r²SCAN ΔSCF on r²SCAN+rVV10 geometries predicts that a surface Rh atom (bonded to H and 9 Rh; level with the adsorbate-free surface's top heavy atom; one of 4 alike) beside reacted H2S (split into S (on Rh) and 2 × H (on Rh)) on pristine rhodium (111) substrate (1.01 nm⁻² coverage) (remark: other products may be lower) has a core-level Rh 3d5/2 binding energy (from the Fermi level, calibrated to one measured line) of 306.82 eV, a core-level Rh 3d5/2 binding-energy shift (relative to the substrate's own line) of -0.40 eV, an initial-state part of the Rh 3d5/2 shift (relative to the substrate's own line) of -0.45 eV and a final-state (screening) part of the Rh 3d5/2 shift (relative to the substrate's own line) of 0.05 eV.